{"formula": "Sr2BrClF2", "sg": "P4mm, tetragonal", "xc": "r2SCAN with spin–orbit coupling", "SOC-induced split-off energy of the valence band [eV]": 0.36, "SOC-induced valence-band spin splitting [meV]": 0.00, "spin-splitting energy ΔE (CB) [meV]": 0.00}
{"formula": "HfGa2Al", "sg": "P4/mmm", "xc": "DFT-r2SCAN", "single-crystal elastic constant C11 [GPa]": 143, "single-crystal elastic constant C12 [GPa]": 89.2, "single-crystal elastic constant C13 [GPa]": 82.0, "single-crystal elastic constant C33 [GPa]": 185, "single-crystal elastic constant C44 [GPa]": 52.2, "single-crystal elastic constant C66 [GPa]": 39.8}
{"formula": "Y3AgAl3Sn2", "sg": "P-62m, hexagonal", "xc": "DFT-r2SCAN", "single-crystal elastic constant C11 [GPa]": 114, "single-crystal elastic constant C12 [GPa]": 56.6, "single-crystal elastic constant C13 [GPa]": 53.6, "single-crystal elastic constant C33 [GPa]": 142, "single-crystal elastic constant C44 [GPa]": 59.9}
{"formula": "Ba10Y5Cu15O33", "sg": "P-1, triclinic", "xc": "DFT-r2SCAN", "total magnetic moment per atom [μB per atom]": 0.0}
{"formula": "Dy3PbC", "sg": "Pm-3m, cubic", "xc": "DFT-r2SCAN", "average Bader volume of Dy [Å3]": 18.5, "average Bader volume of Pb [Å3]": 43.7, "average Bader volume of C [Å3]": 17.7}
{"formula": "PrZn5", "sg": "P6/mmm, hexagonal", "xc": "DFT-r2SCAN", "lightness in the CIE L*a*b* color space": 79, "CIE 1976 a* coordinate": 1, "b* value": -3, "chroma in the CIE L*a*b* colour space": 3}
{"formula": "La2Ir5AlB2", "sg": "P4/mbm, tetragonal", "xc": "DFT-r2SCAN", "resistivity × MFP, worst axis [×10⁻¹⁶ Ω m²]": 32.8}
{"formula": "Sc6SnTe5", "sg": "C2/m", "xc": "r2SCAN+rVV10", "average Bader volume of Sc [Å3]": 12.6, "average Bader volume of Sn [Å3]": 37.8, "average Bader volume of Te [Å3]": 38.0}